{"compound": "am-Ga2O3", "system": "Ga atom (neighbours O at 1.83, 1.90, 2.00 and 2.03 Å; nearest metal Ga at 2.74 Å; 1.71 Å from the defect) at an O vacancy (charge +1; the missing O was bonded to 3 Ga; nearest metals Ga at 1.7 Å, Ga at 1.7 Å, Ga at 1.8 Å, Ga at 3.7 Å and Ga at 3.7 Å)", "method": "LAK on r2SCAN geometries", "remark": "not checked against measurements; a learned potential made the glass; the isotropic part lacks core polarization; this form is never the stable one in HSE06", "isotropic ⁶⁹Ga hyperfine coupling [MHz]": 1087, "principal ⁶⁹Ga hyperfine value (smallest in size) [MHz]": 1043, "principal ⁶⁹Ga hyperfine value (middle in size) [MHz]": 1045, "principal ⁶⁹Ga hyperfine value (largest in size) [MHz]": 1173}